Q: What does PET-MAD-S 1.6 (machine-learned potential) give for WTiO4 (I41md) (+1.6% biaxial strain in the (001) plane)?
A: The volume is 11.0 Å³/atom.

Q: What does r2SCAN meta-GGA give for KAl6 (No. 221)?
A: The bulk modulus is 32 GPa.

Task: estimate the evGW@r2SCAN result for SrAgAuSiTe3Se (P1).
Answer: theoretical smallest direct gap 1.615 eV

Q: What does WC give for IrAsTe (No. 29) (uniaxially strained by -2.25% along [010])?
A: The mean electron mass is 0.64 m_e.

Q: What does PET-MAD-S 1.6 (machine-learned potential) give for Ca2AuP (No. 63)?
A: The volume is 26.3 Å³/atom.

Task: estimate the revTPSS result for Ti2Ag3 (No. 129).
Answer: net moment 0.13 μB/atom

Task: estimate the HSEsol result for Gd3Sn7 (No. 65).
Answer: theoretical band gap 0.00 eV

Task: estimate the MS-PBEl result for CuAl2-type Cr2B (biaxial ε_∥ = +2%, (001) plane).
Answer: density of states within about 0.2 eV of the Fermi level 0.776 states/eV per atom, energy relative to the unstrained cell 12.05 meV/atom and mean in-plane stress, positive in tension 10.25 GPa